{"compound": "α-cristobalite SiO2(101) with 4.9 single silanols per nm²", "system": "O atom (bonded to W; one of 2 alike) of intact adsorbed WO2Cl2, coverage 0.61 per nm²", "method": "HSE06 ΔSCF on r2SCAN+rVV10 geometries", "remark": "its lab check passed, but had no case like this", "core-level O 1s binding energy (from the vacuum level of the adsorbate-free surface, calibrated to one measured line) [eV]": 537.35, "core-level O 1s binding-energy shift (relative to the substrate's own line) [eV]": -0.60}